RPBE//rev-vdW-DF2 gives the H-elimination step cyclo[CH$_{2}$CH$_{2}$CH$_{2}$CH$_{2}$CH$_{2}$CH$_{2}$CH$_{2}$CH]* → cyclo[CH$_{2}$CH$_{2}$CH$_{2}$CH$_{2}$CH$_{2}$CH$_{2}$CHCH]* + H* on an Rh(100) slab an activation barrier from the adsorbed reactant of 0.11 eV. r2SCAN+rVV10//rev-vdW-DF2 gives the reaction Ru(cymene)(chd)* → Ru(chd)* + cymene* on Ru(0001) precovered with 5.7 NH per nm² (1.59 nm² cell, chd: 1,3-cyclohexadiene, cymene: p-cymene) (remark: the same calculation in rev-vdW-DF2 missed its lab check on clean surfaces' barriers; the path may rise further; only an estimate, as no saddle converged) an activation barrier from the adsorbed reactant of 1.03 eV.